{"formula": "ordered Ba₀.₂₅Sr₀.₅Ca₀.₂₅Se", "sg": "P2/m, No. 10", "xc": "r2SCAN+rVV10", "elastic constant C44 [GPa]": 38.1, "elastic constant C55 [GPa]": 38.1, "elastic constant C66 [GPa]": 29.2, "elastic constant C15 [GPa]": -11.5, "elastic constant C25 [GPa]": 11.6, "elastic constant C35 [GPa]": -0.1}
{"formula": "CH₃Cl", "sg": "Cmc2₁, No. 36", "xc": "r2SCAN+rVV10", "elastic constant C11 [GPa]": 19.0, "elastic constant C12 [GPa]": 2.5, "elastic constant C13 [GPa]": 7.5, "elastic constant C22 [GPa]": 20.9, "elastic constant C23 [GPa]": 8.5, "elastic constant C33 [GPa]": 15.7}
{"formula": "Au2(Se6)(AsF6)2", "sg": "P-1", "xc": "r2SCAN+rVV10", "elastic constant C11 [GPa]": 34.3, "elastic constant C12 [GPa]": 17.6, "elastic constant C13 [GPa]": 23.3, "elastic constant C22 [GPa]": 80.7, "elastic constant C23 [GPa]": 22.5, "elastic constant C33 [GPa]": 41.8}
{"formula": "PdSeO₄", "sg": "C2/c, No. 15", "xc": "r2SCAN", "elastic constant C46 [GPa]": 1.7}
{"formula": "HfZrTiNi₃PdAs₄", "sg": "Pm, No. 6", "xc": "r2SCAN", "elastic constant C44 [GPa]": 78.6, "elastic constant C55 [GPa]": 66.6, "elastic constant C66 [GPa]": 75.1, "elastic constant C15 [GPa]": -4.4, "elastic constant C25 [GPa]": 1.9, "elastic constant C35 [GPa]": -12.7}
{"formula": "Mg₂NiWO₆", "sg": "P2₁/c, No. 14", "xc": "r2SCAN+U", "elastic constant C44 [GPa]": 82.0, "elastic constant C55 [GPa]": 89.1, "elastic constant C66 [GPa]": 80.3, "elastic constant C15 [GPa]": 0.9, "elastic constant C25 [GPa]": -2.1, "elastic constant C35 [GPa]": 8.5}
{"formula": "Ca₂Pd₂Zn₁₅", "sg": "R3̄m, No. 166", "xc": "r2SCAN", "elastic constant C11 [GPa]": 156, "elastic constant C12 [GPa]": 57.0, "elastic constant C13 [GPa]": 48.6, "elastic constant C33 [GPa]": 157, "elastic constant C44 [GPa]": 34.6, "elastic constant C14 [GPa]": -1.5}
{"formula": "InSn2Te3", "sg": "Immm", "xc": "r2SCAN+rVV10", "elastic constant C11 [GPa]": 70.3, "elastic constant C12 [GPa]": 18.5, "elastic constant C13 [GPa]": 44.8, "elastic constant C22 [GPa]": 114, "elastic constant C23 [GPa]": 18.2, "elastic constant C33 [GPa]": 70.6}
{"formula": "Sr₂LaMoO₆", "sg": "P2₁/c, No. 14", "xc": "r2SCAN+U", "elastic constant C11 [GPa]": 196, "elastic constant C12 [GPa]": 116, "elastic constant C13 [GPa]": 74.9, "elastic constant C22 [GPa]": 214, "elastic constant C23 [GPa]": 76.6, "elastic constant C33 [GPa]": 217}
{"formula": "NiIr₄ZnGa₂", "sg": "P4/mmm, No. 123", "xc": "r2SCAN", "elastic constant C11 [GPa]": 414, "elastic constant C12 [GPa]": 147, "elastic constant C13 [GPa]": 199, "elastic constant C33 [GPa]": 361, "elastic constant C44 [GPa]": 134, "elastic constant C66 [GPa]": 77.6}
{"formula": "tetragonal Lu₂Ge₂O₇", "xc": "r2SCAN", "elastic constant C11 [GPa]": 286, "elastic constant C12 [GPa]": 93.4, "elastic constant C13 [GPa]": 90.3, "elastic constant C33 [GPa]": 296, "elastic constant C44 [GPa]": 51.1, "elastic constant C66 [GPa]": 60.6}
{"formula": "Y₆Pt₂Al", "sg": "Immm, No. 71", "xc": "r2SCAN", "elastic constant C11 [GPa]": 112, "elastic constant C12 [GPa]": 44.0, "elastic constant C13 [GPa]": 54.6, "elastic constant C22 [GPa]": 101, "elastic constant C23 [GPa]": 39.7, "elastic constant C33 [GPa]": 112}
{"formula": "Y₂TiMoO₈", "sg": "I4̄, No. 82", "xc": "r2SCAN", "remark": "elastically unstable", "elastic constant C11 [GPa]": 253, "elastic constant C12 [GPa]": 128, "elastic constant C13 [GPa]": 85.6, "elastic constant C33 [GPa]": 222, "elastic constant C44 [GPa]": 36.3, "elastic constant C66 [GPa]": 13.1}
{"formula": "Ni₂Cu₃Zn₂", "sg": "P1̄, No. 2", "xc": "r2SCAN", "elastic constant C44 [GPa]": 78.5, "elastic constant C55 [GPa]": 53.6, "elastic constant C66 [GPa]": 67.4, "elastic constant C14 [GPa]": 10.6, "elastic constant C15 [GPa]": -27.8, "elastic constant C16 [GPa]": 15.8}
{"formula": "Nb₄Ir₃Pt", "sg": "P2/m, No. 10", "xc": "r2SCAN", "elastic constant C46 [GPa]": 44.7}
{"formula": "KSbP₂S₆", "sg": "P2₁, No. 4", "xc": "r2SCAN", "elastic constant C44 [GPa]": 13.4, "elastic constant C55 [GPa]": 10.5, "elastic constant C66 [GPa]": 10.2, "elastic constant C15 [GPa]": 1.6, "elastic constant C25 [GPa]": -0.2, "elastic constant C35 [GPa]": 4.7}
{"formula": "ordered Ba₀.₅Sr₀.₅CrO₄", "sg": "R3̄, No. 148", "xc": "r2SCAN", "elastic constant C15 [GPa]": -5.7}
{"formula": "C10H14INO3", "sg": "P-1", "xc": "r2SCAN+rVV10", "elastic constant C11 [GPa]": 15.9, "elastic constant C12 [GPa]": 9.2, "elastic constant C13 [GPa]": 10.1, "elastic constant C22 [GPa]": 18.7, "elastic constant C23 [GPa]": 8.7, "elastic constant C33 [GPa]": 21.2}
{"formula": "Sc5VN6", "sg": "C2/m", "xc": "r2SCAN", "elastic constant C11 [GPa]": 417, "elastic constant C12 [GPa]": 116, "elastic constant C13 [GPa]": 90.4, "elastic constant C22 [GPa]": 440, "elastic constant C23 [GPa]": 97.2, "elastic constant C33 [GPa]": 452}
{"formula": "NbCoRhGa", "sg": "F4̄3m, No. 216", "xc": "r2SCAN", "elastic constant C11 [GPa]": 260, "elastic constant C12 [GPa]": 183, "elastic constant C44 [GPa]": 117}
{"formula": "Ti4AuGeN2", "sg": "P-6m2", "xc": "r2SCAN", "elastic constant C11 [GPa]": 285, "elastic constant C12 [GPa]": 126, "elastic constant C13 [GPa]": 134, "elastic constant C33 [GPa]": 329, "elastic constant C44 [GPa]": 97.9}
{"formula": "ordered SrHf₀.₅Zr₀.₅P₂", "sg": "P2/m, No. 10", "xc": "r2SCAN", "elastic constant C46 [GPa]": 21.9}
{"formula": "BaMgPt2In", "sg": "I-4m2", "xc": "r2SCAN", "elastic constant C11 [GPa]": 105, "elastic constant C12 [GPa]": 52.8, "elastic constant C13 [GPa]": 68.5, "elastic constant C33 [GPa]": 126, "elastic constant C44 [GPa]": 26.3, "elastic constant C66 [GPa]": 21.5}
{"formula": "CaScF₅", "sg": "Immm, No. 71", "xc": "r2SCAN", "elastic constant C44 [GPa]": 6.6, "elastic constant C55 [GPa]": 12.9, "elastic constant C66 [GPa]": 32.7}